Cl-terminated Si(001)-(2×1), band of the Ge-Cl stretch of Cl bonded to Ge (one mode per cell) at the reacting site before the step H(g) + Cl* → HCl(g) (at a surface Ge atom next to Si), simulation cell of 2.4 nm² | r2SCAN+rVV10 | average length of the stretching bonds: 2.167 Å | bond-projected interatomic force constant in Cartesian coordinates: 12.6 eV/Å²
amorphous SiO2 with 4.1 OH per nm², band of the Si-O stretch of OH bonded to Si (mixed with the motion of the slab's own bonds; bend of OH bonded to Si; one mode per cell) at the reacting site after the step O-H* + Si2Cl6 → O-Si(SiCl3)Cl2* + HCl (SiCl3 = trichlorosilyl), 1.5 nm² cell | GGA-PBEsol (remark: one small patch, and a learned potential made the glass; the product may have lower forms) | average length of the stretching bonds: 1.638 Å
otherwise H-covered 3C-SiC(001)-2×1, band of the Si-H stretch of SiH bonded to two C and Si (one mode per cell) at the reacting site after the step C2H2(g) → C2H2* (at the two atoms of one dimer (bare Si and bare Si)), 1.5 nm² cell | GGA-PBEsol (remark: the product may have lower forms) | average length of the stretching bonds: 1.506 Å
β-Si3N4(0001) with 6.0 Cl and 6.0 NH per nm², band of the N-H stretch of weakly hydrogen-bonded NH bonded to two Si (9 modes per cell), simulation cell of 1.5 nm² | rev-vdW-DF2 | average length of the stretching bonds: 1.023 Å
H-saturated Si0.5Ge0.5(100)-(2×1) with one H per dimerized surface atom, band of the Ge-H stretch of GeH bonded to Ge and two Si (2 modes per cell), simulation cell of 1.2 nm² | r2SCAN+rVV10 (remark: one random arrangement of the alloy) | average length of the stretching bonds: 1.540 Å | bond-projected interatomic force constant in Cartesian coordinates: 15.0 eV/Å²
hydroxylated α-Al2O3(0001), with 15.3 bridging OH per nm², band of the Hf-O stretch of O bonded to C and Hf (one mode per cell) at the reacting site after the step O-H* + Hf(MeCp)2Me(OMe) → O-Hf(MeCp)2(OMe)* + CH4, 1.4 nm² cell | r2SCAN+rVV10 (remark: the product may have lower forms) | average length of the stretching bonds: 2.000 Å | bond-projected interatomic force constant in Cartesian coordinates: 13.0 eV/Å²
(OH + H)/Ge(100)-(2×1) with one pair on every dimer and all pairs oriented alike along the row, band of the O-H stretch of weakly hydrogen-bonded OH bonded to Ge (2 modes per cell) at the reacting site after the step O-H* + SiMe3(NMe2) → O-SiMe3* + HNMe2, simulation cell of 1.3 nm² | GGA-PBEsol (remark: the product may have lower forms) | average length of the stretching bonds: 0.987 Å
bare Co(0001) surface, band of the S-C stretch of CH2 bonded to C and S (mixed with the skeletal bend at CH2 bonded to C and S; one mode per cell) at the reacting site after the step EtSH → SEt* + H* (EtSH dissociates at a bond to H), simulation cell of 0.8 nm² | GGA-PBEsol (remark: the product may have lower forms) | average length of the stretching bonds: 1.836 Å
hydroxylated monoclinic HfO2(-111), with 2.3 terminal OH and 2.3 bridging OH per nm², band of the O-H stretch of OH bonded to Hf (one mode per cell) at the reacting site before the step O-H* + SiMe2(NMe2)2 → O-SiMe2(NMe2)* + HNMe2, 1.3 nm² cell | rev-vdW-DF2 | average length of the stretching bonds: 0.972 Å
AlN(10-10) fully covered with Al–NH2 and N–H groups (one adsorbate per top-layer Al or N), band of the antisymmetric N-H stretch of weakly hydrogen-bonded NH2 bonded to Al (one mode per cell) at the reacting site after the step N-H* + Hf(NMe2)4 → N-Hf(NMe2)3* + HNMe2, simulation cell of 0.9 nm² | GGA-PBEsol (remark: the product may have lower forms) | average length of the stretching bonds: 1.025 Å